Calculated properties

Formula  Symmetry  System  Method  Calculated max. energy gap near E_F [eV]  Calculated HOMO-LUMO energy gap ΔE_HL [eV]
CsRb2BiF6  R3  Sb substituting for Bi, 1 in 4  r2SCAN  4.601  4.601